| compound | space group | system | method | remark | result |
|---|---|---|---|---|---|
| HfZrN | Cmmm | +1% uniaxial strain along [010] | r2SCAN | - | atomic volume 15.8 Å^3/atom |
| Sb2Te3 | Pnma, No. 62 | +1.2% axial strain in the [001] direction | PBE+D3(BJ) | doubtful: the k-points may have missed a band edge, or a crossing of bands | effective mass of electrons 0.09 mₑ |